First-principles data

Hf4S(001) [P2/c], 11.4 Å thick by DFT-LDA → density of states within about 0.2 eV of the Fermi level 1.028 states/eV per atom
Sc6NiGa5(010) [Cmmm], 6.9 Å thick by DFT (PBEsol) → surface energy 1.35 J/m²
δ′-NbN [P63/mmc], Co substituting for Nb, 1 in 24 by hybrid DFT (HSE06) → density of states within about 0.4 eV of the Fermi level 0.143 states/eV per atom, spin polarisation near the Fermi level 6.33 %, net spin moment of the cell 2.968 μB, largest spin moment on one atom 2.318 μB
YbFeGe(010) [C2/m], 8.2 Å thick by DFT (PBEsol) → work function 3.82 eV
BiTeSe4 [P-1] by r²SCAN+D3(BJ) → lowest optical phonon at the zone centre (negative if imaginary) 43.48 cm⁻¹
ordered In0.25Ga0.25Al0.5P0.5As0.5 [Cm] by PET-OMat-S+D3(BJ) (machine-learned potential) → volume 22.7 Å³ per atom
Ta9VGe6 [Amm2], neutral Ta monovacancy (v_{Ta}) (next to 6 Ge, 7 Ta and 1 V), 32-atom cell, μi = μi(pure element) by r²SCAN+SOC (remark: doubtful: it includes the strain energy of another functional's geometry) → formation energy 0.91 eV
Zr2TaMoC4 [P1], Nb atom occupying a Ta lattice site (Nb_{Ta}), 1-in-4 replacement by hybrid DFT (HSE06) (remark: doubtful: the cells may differ in a second way, such as a distortion that only some of them made, so their differences needn't come from the stated change) → density of states within about 0.4 eV of the Fermi level 0.242 states/eV per atom
Mg4GaSn [P4/mmm] by hybrid DFT (HSE06) → density of states within about 0.2 eV of the Fermi level 0.316 states/eV per atom
NpS(001) [Fm-3m], 5.4 Å thick by DFT (r2SCAN) → net magnetic moment 2.11 μB per atom
TiPtSTe3 [P3m1], neutral Pt-on-Ti antisite, 24-atom cell by r²SCAN+D3(BJ) → density of states within about 0.4 eV of the Fermi level 0.396 states/eV per atom, spin polarisation near the Fermi level 16.80 %, largest spin moment on one atom 0.167 μB
ScAl2B3N6 [Cm], Zn substituting for Al (site 2 of 2), 1 in 6 by hybrid DFT (HSE06) → lattice constant a 11.20 Å, lattice constant b 2.843 Å, lattice constant c 6.588 Å, mean distance from the doped site to its 4 nearest neighbours 1.963 Å, change in volume per atom -0.077 %
Au2Ag8In [C2/m], (001) surface, 18.7 Å film by hybrid DFT (HSE06) → work function 4.17 eV
WIr7 [Fm-3m], neutral W antisite on the Ir site (W_{Ir}) (next to 12 Ir), 32-atom supercell by DFT (PBEsol) → density of states within about 0.4 eV of the Fermi level 0.742 states/eV per atom
IrF4(010) [Fdd2], 9.5 Å thick by DFT (r2SCAN) → largest spin moment on one atom 1.421 μB
ScHfIrCu [F-43m], (110) surface, 4.5 Å film by r²SCAN+D3(BJ) → surface energy 1.86 J/m²
ordered BiSbS1.5Se1.5, P atom occupying a Sb lattice site (P_{Sb}) (6-fold site) in a sheet, 1-in-12 replacement by hybrid DFT (HSE06) (remark: doubtful) → electron affinity 4.31 eV
CaPtGeSi2 [I4mm], (100) surface, 10.7 Å film by DFT (r2SCAN) → density of states within about 0.2 eV of the Fermi level 0.322 states/eV per atom
Ga7AlN5As3 [Cm], neutral As monovacancy (V_{As}) (site 3 of 3), 32-atom supercell by DFT (r2SCAN) → density of states within about 0.4 eV of the Fermi level 0.118 states/eV per atom
Hf8C4N3 [C2/m], Zr atom occupying a Hf lattice site (Zr_{Hf}) (next to 4 C and 1 N), 1-in-16 replacement by BEEF-vdW → density of states within about 0.4 eV of the Fermi level 0.247 states/eV per atom
Mo2GaC, (10-10)-oriented slab, thickness: approx. 8 Å by WC → work function 3.99 eV
Mn2IrCo2PtGa2 [P-4m2], neutral Ir antisite on the Co site (Ir_{Co}) (site 2 of 2), 32-atom supercell by DFT (PBEsol) → density of states within about 0.4 eV of the Fermi level 0.420 states/eV per atom, spin polarisation near the Fermi level 61.40 %, net spin moment of the cell 36.15 μB, largest spin moment on one atom 3.238 μB
Fe2CrO5 [C2/c], neutral Fe monovacancy (V_{Fe}), 48-atom supercell by DFT (PBEsol) → mean outward shift of the defect site's first shell of neighbours 0.133 Å, largest shift of a host atom 0.225 Å
LuAlHF5 [I4mm] by PBEsol+D3(BJ) → hole mass (harmonic mean over directions) 7.468 m_e